Simulation summary

Q: What does harmonic transition-state theory on r2SCAN+rVV10//rev-vdW-DF2 give for the elementary step CH2C(O)O* + * → CH2CO* + O* on Cu(111) (remark: the same calculation in rev-vdW-DF2 missed its lab check on barriers)?
A: The lg(k_fwd/s⁻¹) at 200 °C is 2.1, the lg(k_fwd/s⁻¹) at 300 °C is 4.3, the lg(k_fwd/s⁻¹) at 400 °C is 5.8 and the log10 of the reverse rate coefficient in s⁻¹ per surface site at 300 °C, for unit coverages of the reacting species is 12.9.

Q: What does harmonic transition-state theory on r2SCAN+rVV10//rev-vdW-DF2 give for transfer of PF3 from adsorbed Co(PF3) to the Co(0001) surface, leaving a Co adatom (remark: the same calculation in rev-vdW-DF2 missed its lab check on barriers; a bond is so stretched that an adsorbate may be little more than its pieces; a ligand is bound by another atom than usual; no saddle, as the path falls straight to the products)?
A: The lg(k_fwd/s⁻¹) at 200 °C is 12.4, the lg(k_fwd/s⁻¹) at 300 °C is 12.4 and the lg(k_fwd/s⁻¹) at 400 °C is 12.4.

Task: estimate the harmonic transition-state theory on r2SCAN+rVV10//rev-vdW-DF2 result for the Si(CH3)(OH)* fragmentation step giving SiCH3* + OH* on an W(110) slab (remark: the same calculation in rev-vdW-DF2 missed its lab check on barriers).
Answer: lg(k_fwd/s⁻¹) at 200 °C 11.0, lg(k_fwd/s⁻¹) at 300 °C 11.3, lg(k_fwd/s⁻¹) at 400 °C 11.6 and log10 of the reverse rate coefficient in s⁻¹ per surface site at 300 °C, for unit coverages of the reacting species 3.2

Task: estimate the harmonic transition-state theory on rev-vdW-DF2 result for the step in which adsorbed NH3 and adsorbed O react to give adsorbed NH2 and adsorbed OH on Rh(111) (remark: this method missed its lab check on barriers; a lower minimum lies just before the saddle).
Answer: log10 of the forward rate constant in s⁻¹ at 200 °C, per site at unit coverages 2.2, log10 of the forward rate constant in s⁻¹ at 300 °C, per site at unit coverages 4.0 and log10 of the forward rate constant in s⁻¹ at 400 °C, per site at unit coverages 5.3

Task: estimate the harmonic transition-state theory on optB88-vdW//rev-vdW-DF2 result for the reaction Co(Me-amd)* → Co* + Me-amd* on Al/Co-terminated CoAl(110) (Me-amd: N,N'-dimethylacetamidinate) (remark: the same calculation in rev-vdW-DF2 missed its lab check on barriers; the program warned about an electronic state).
Answer: lg(k_fwd/s⁻¹) at 200 °C 11.0, lg(k_fwd/s⁻¹) at 300 °C 11.4, lg(k_fwd/s⁻¹) at 400 °C 11.6 and log10 of the reverse rate coefficient in s⁻¹ per surface site at 300 °C, for unit coverages of the reacting species 8.9

Q: What does harmonic transition-state theory on optB88-vdW//rev-vdW-DF2 give for the reaction cyclo[CCCH2CH2CCHCH2CH]* → cyclo[CCCH2CHCCHCH2CH]* + H* on Ir(111) (remark: the same calculation in rev-vdW-DF2 missed its lab check on barriers)?
A: The lg(k_fwd/s⁻¹) at 200 °C is 5.7, the lg(k_fwd/s⁻¹) at 300 °C is 7.0, the lg(k_fwd/s⁻¹) at 400 °C is 7.9 and the log10 of the reverse rate coefficient in s⁻¹ per surface site at 300 °C, for unit coverages of the reacting species is 6.9.

Task: estimate the harmonic transition-state theory on RPBE//rev-vdW-DF2 result for the reaction Mo(EtCp)2* → Mo(cyclo[C(CH2CH2)CHCHCHCH])(EtCp)* + H* on Mo(110).
Answer: lg(k_fwd/s⁻¹) at 200 °C 4.3, lg(k_fwd/s⁻¹) at 300 °C 5.8, lg(k_fwd/s⁻¹) at 400 °C 6.8 and log10 of the reverse rate coefficient in s⁻¹ per surface site at 300 °C, for unit coverages of the reacting species 6.1

Q: What does harmonic transition-state theory on optB88-vdW//rev-vdW-DF2 give for the reaction Al(CH3CH(CH2)CH3)(CH2CHCH2)* → Al(CH3CH(CH2)CH3)* + CH2CHCH2* on Al/Ir-terminated IrAl(110) (remark: the same calculation in rev-vdW-DF2 missed its lab check on barriers)?
A: The lg(k_fwd/s⁻¹) at 200 °C is 9.6, the lg(k_fwd/s⁻¹) at 300 °C is 10.2, the lg(k_fwd/s⁻¹) at 400 °C is 10.6 and the log10 of the reverse rate coefficient in s⁻¹ per surface site at 300 °C, for unit coverages of the reacting species is 5.9.

Q: What does harmonic transition-state theory on r2SCAN+rVV10//rev-vdW-DF2 give for loss of one F atom from adsorbed SiF3N(CH3)2 to the surface, forming SiF2N(CH3)2* and F*, on Si-terminated NbSi2(10-12) (remark: the same calculation in rev-vdW-DF2 missed its lab check on barriers; the saddle has no imaginary mode on a rigid slab; the surface itself rearranges; DFT didn't follow the whole path)?
A: The lg(k_fwd/s⁻¹) at 200 °C is 4.8, the lg(k_fwd/s⁻¹) at 300 °C is 5.9, the lg(k_fwd/s⁻¹) at 400 °C is 6.7, the log10 of the reverse rate coefficient in s⁻¹ per surface site at 300 °C, for unit coverages of the reacting species is -0.7 and the log10 of the reactive sticking probability at 300 °C is -6.5.

Task: estimate the harmonic transition-state theory on RPBE//rev-vdW-DF2 result for *Mo(NH)(OH) → *Mo(H2O)N on β-Mo2N(001) (Mo/N termination).
Answer: lg(k_fwd/s⁻¹) at 200 °C -7.0, lg(k_fwd/s⁻¹) at 300 °C -3.5, lg(k_fwd/s⁻¹) at 400 °C -0.9 and lg(k_rev/s⁻¹) at 300 °C 7.8

Task: estimate the harmonic transition-state theory on RPBE//rev-vdW-DF2 result for iodine loss from adsorbed SiF2I (SiF2I* → SiF2* + I*) on the Si/Ti-terminated C54-TiSi2(131) slab with bulk axes a < b < c.
Answer: lg(k_fwd/s⁻¹) at 200 °C 12.1, lg(k_fwd/s⁻¹) at 300 °C 12.2, lg(k_fwd/s⁻¹) at 400 °C 12.3 and log10 of the reverse rate coefficient in s⁻¹ per surface site at 300 °C, for unit coverages of the reacting species 7.5

Q: What does harmonic transition-state theory on optB88-vdW//rev-vdW-DF2 give for the reaction Mo(N(CH3)2)4* → Mo(CH3NCH2)(N(CH3)2)3* + H* on Si-terminated hexagonal MoSi2(10-11) (remark: the same calculation in rev-vdW-DF2 missed its lab check on barriers; the barrier may be too low, as DFT didn't follow the whole path)?
A: The lg(k_fwd/s⁻¹) at 200 °C is 6.0, the lg(k_fwd/s⁻¹) at 300 °C is 7.5, the lg(k_fwd/s⁻¹) at 400 °C is 8.6, the log10 of the reverse rate coefficient in s⁻¹ per surface site at 300 °C, for unit coverages of the reacting species is 3.7 and the log10 of the reactive sticking probability at 300 °C is 0.0.

Q: What does harmonic transition-state theory on optB88-vdW//rev-vdW-DF2 give for loss of one F atom from adsorbed SiClF3 to the surface, forming SiClF2* and F*, on Si-terminated NiSi2(111) (remark: the same calculation in rev-vdW-DF2 missed its lab check on barriers)?
A: The lg(k_fwd/s⁻¹) at 200 °C is 2.3, the lg(k_fwd/s⁻¹) at 300 °C is 3.9, the lg(k_fwd/s⁻¹) at 400 °C is 5.1, the log10 of the reverse rate coefficient in s⁻¹ per surface site at 300 °C, for unit coverages of the reacting species is -1.5 and the log10 of the reactive sticking probability at 300 °C is -9.1.

Q: What does harmonic transition-state theory on RPBE//rev-vdW-DF2 give for Al–CH3 bond cleavage in adsorbed Al(CH3) to give adsorbed fragments on Ni(111)?
A: The lg(k_fwd/s⁻¹) at 200 °C is -4.3, the lg(k_fwd/s⁻¹) at 300 °C is -1.5, the lg(k_fwd/s⁻¹) at 400 °C is 0.5 and the log10 of the reverse rate coefficient in s⁻¹ per surface site at 300 °C, for unit coverages of the reacting species is 9.1.

Q: What does harmonic transition-state theory on RPBE//rev-vdW-DF2 give for the reaction RuO(PhEt)* → RuO* + PhEt* on Ru(0001) (PhEt: ethylbenzene) (remark: DFT didn't follow the whole path; an earlier saddle may be higher)?
A: The lg(k_fwd/s⁻¹) at 200 °C is -2.8, the lg(k_fwd/s⁻¹) at 300 °C is -0.1, the lg(k_fwd/s⁻¹) at 400 °C is 1.8 and the log10 of the reverse rate coefficient in s⁻¹ per surface site at 300 °C, for unit coverages of the reacting species is -1.7.

Q: What does harmonic transition-state theory on optB88-vdW//rev-vdW-DF2 give for the reaction (Cp)* → cyclo[CCHCHCHCH]* + H* on Si-terminated CoSi2(111) precovered with 2.0 Co(Cp) per nm² (cell cross-section 1.49 nm^2) (remark: the same calculation in rev-vdW-DF2 missed its lab check on clean surfaces' barriers)?
A: The lg(k_fwd/s⁻¹) at 200 °C is 7.7, the lg(k_fwd/s⁻¹) at 300 °C is 8.7, the lg(k_fwd/s⁻¹) at 400 °C is 9.3 and the log10 of the reverse rate coefficient in s⁻¹ per surface site at 300 °C, for unit coverages of the reacting species is 7.1.

Q: What does harmonic transition-state theory on rev-vdW-DF2 give for the reaction Sc(CH3CH(CH2)CH3)Cp2* → ScCp2* + CH3CH(CH2)CH3* on Al/Sc-terminated Al3Sc(111) (remark: this method missed its lab check on barriers; a pose with a barely broken bond is lower)?
A: The lg(k_fwd/s⁻¹) at 200 °C is 11.4, the lg(k_fwd/s⁻¹) at 300 °C is 11.8 and the lg(k_fwd/s⁻¹) at 400 °C is 12.1.

Task: estimate the harmonic transition-state theory on rev-vdW-DF2 result for the decomposition of the HBr adsorbate to Br and H adatoms on aluminum-terminated Al3Ta(110) (remark: this method missed its lab check on barriers).
Answer: lg(k_fwd/s⁻¹) at 200 °C 12.4, lg(k_fwd/s⁻¹) at 300 °C 12.4, lg(k_fwd/s⁻¹) at 400 °C 12.4 and log10 of the reactive sticking probability at 300 °C 0.0

Q: What does harmonic transition-state theory on rev-vdW-DF2 give for the reaction SiH2CH3* → SiHCH3* + H* on Co/Si-terminated CoSi(100) (remark: this method missed its lab check on barriers)?
A: The lg(k_fwd/s⁻¹) at 200 °C is 12.2, the lg(k_fwd/s⁻¹) at 300 °C is 12.4, the lg(k_fwd/s⁻¹) at 400 °C is 12.5 and the log10 of the reverse rate coefficient in s⁻¹ per surface site at 300 °C, for unit coverages of the reacting species is 11.8.

Task: estimate the harmonic transition-state theory on r2SCAN+rVV10//rev-vdW-DF2 result for the reaction TiCl* → Ti* + Cl* on Si-terminated TiSi(210) (axes b < c < a) (remark: the same calculation in rev-vdW-DF2 missed its lab check on barriers; the saddle has no imaginary mode on a rigid slab).
Answer: lg(k_fwd/s⁻¹) at 200 °C 1.0, lg(k_fwd/s⁻¹) at 300 °C 3.2 and lg(k_fwd/s⁻¹) at 400 °C 4.8

Q: What does harmonic transition-state theory on optB88-vdW//rev-vdW-DF2 give for CH3OH(ads) → CH2OH(ads) + H(ads) on TiN(100) with mixed N/Ti termination (remark: the same calculation in rev-vdW-DF2 missed its lab check on barriers)?
A: The lg(k_fwd/s⁻¹) at 200 °C is -3.6, the lg(k_fwd/s⁻¹) at 300 °C is -0.9, the lg(k_fwd/s⁻¹) at 400 °C is 1.0, the log10 of the reverse rate coefficient in s⁻¹ per surface site at 300 °C, for unit coverages of the reacting species is 6.2 and the log10 of the reactive sticking probability at 300 °C is -10.8.

Q: What does harmonic transition-state theory on r2SCAN+rVV10//rev-vdW-DF2 give for loss of one Cl atom from adsorbed SiBrCl to the surface, forming SiBr* and Cl*, on Si-terminated Mo3Si(110) (remark: the same calculation in rev-vdW-DF2 missed its lab check on barriers)?
A: The lg(k_fwd/s⁻¹) at 200 °C is 7.0, the lg(k_fwd/s⁻¹) at 300 °C is 8.0, the lg(k_fwd/s⁻¹) at 400 °C is 8.7 and the log10 of the reverse rate coefficient in s⁻¹ per surface site at 300 °C, for unit coverages of the reacting species is 8.3.

Q: What does harmonic transition-state theory on r2SCAN+rVV10//rev-vdW-DF2 give for SiCl2 transfer from adsorbed cyclo[CH(SiCl2)CHCHCHCH] to the Si-terminated (011) surface of MnP-type RhSi (indexed with b < a < c) to leave adsorbed Cp (remark: the same calculation in rev-vdW-DF2 missed its lab check on barriers)?
A: The lg(k_fwd/s⁻¹) at 200 °C is 2.2, the lg(k_fwd/s⁻¹) at 300 °C is 4.3, the lg(k_fwd/s⁻¹) at 400 °C is 5.7 and the log10 of the reverse rate coefficient in s⁻¹ per surface site at 300 °C, for unit coverages of the reacting species is 8.9.

Q: What does harmonic transition-state theory on optB88-vdW//rev-vdW-DF2 give for the reaction TiF4* + AlI2* → AlFI2* + TiF3* on the Al-terminated Al3Ti(110) surface (remark: the same calculation in rev-vdW-DF2 missed its lab check on barriers)?
A: The log10 of the forward rate constant in s⁻¹ at 200 °C, per site at unit coverages is 6.3, the log10 of the forward rate constant in s⁻¹ at 300 °C, per site at unit coverages is 7.5, the log10 of the forward rate constant in s⁻¹ at 400 °C, per site at unit coverages is 8.4 and the log10 of the reverse rate coefficient in s⁻¹ per surface site at 300 °C, for unit coverages of the reacting species is 11.4.

Task: estimate the harmonic transition-state theory on RPBE//rev-vdW-DF2 result for the reaction cyclo[CH2CHCHCHCHCH]* → C6H6* + H* on Al-terminated RuAl(100).
Answer: lg(k_fwd/s⁻¹) at 200 °C 6.1, lg(k_fwd/s⁻¹) at 300 °C 7.6, lg(k_fwd/s⁻¹) at 400 °C 8.6 and log10 of the reverse rate coefficient in s⁻¹ per surface site at 300 °C, for unit coverages of the reacting species 5.1

Task: estimate the harmonic transition-state theory on r2SCAN+rVV10//rev-vdW-DF2 result for the surface step SiCl4(ads) → SiCl3(ads) + Cl(ads) on CsCl-structured RuSi(110) with mixed Ru/Si termination (remark: the same calculation in rev-vdW-DF2 missed its lab check on barriers; DFT didn't follow the whole path).
Answer: lg(k_fwd/s⁻¹) at 200 °C 4.8, lg(k_fwd/s⁻¹) at 300 °C 6.1, lg(k_fwd/s⁻¹) at 400 °C 7.1, log10 of the reverse rate coefficient in s⁻¹ per surface site at 300 °C, for unit coverages of the reacting species -2.8 and log10 of the reactive sticking probability at 300 °C -5.3

Task: estimate the harmonic transition-state theory on rev-vdW-DF2 result for Al(CH3)2Cl_ad → Al(CH3)2_ad + Cl_ad on Al-terminated γ-TiAl (110) (remark: this method missed its lab check on barriers).
Answer: lg(k_fwd/s⁻¹) at 200 °C 10.2, lg(k_fwd/s⁻¹) at 300 °C 10.9, lg(k_fwd/s⁻¹) at 400 °C 11.2 and log10 of the reactive sticking probability at 300 °C 0.0

Task: estimate the harmonic transition-state theory on rev-vdW-DF2 result for CH2NCH(ads) → CH2NC(ads) + H(ads) on NiSi(111) with mixed Ni/Si termination (remark: this method missed its lab check on barriers).
Answer: lg(k_fwd/s⁻¹) at 200 °C 3.0, lg(k_fwd/s⁻¹) at 300 °C 4.9, lg(k_fwd/s⁻¹) at 400 °C 6.1 and log10 of the reverse rate coefficient in s⁻¹ per surface site at 300 °C, for unit coverages of the reacting species 5.1

Task: estimate the harmonic transition-state theory on r2SCAN+rVV10//rev-vdW-DF2 result for the reaction Ni(tmeda)Cl* + Al(CH3)3Cl* → Ni(tmeda)(CH3)Cl* + Al(CH3)2Cl* on Al/Ni-terminated NiAl(110) (tmeda: tetramethylethylenediamine) (remark: the same calculation in rev-vdW-DF2 missed its lab check on barriers; the barrier may be far too high, as the path may not begin at the reactant's lowest pose; only an estimate, as no saddle converged; further bonds break past the saddle).
Answer: log10 of the forward rate constant in s⁻¹ at 200 °C, per site at unit coverages -12.5, log10 of the forward rate constant in s⁻¹ at 300 °C, per site at unit coverages -8.0 and log10 of the forward rate constant in s⁻¹ at 400 °C, per site at unit coverages -4.9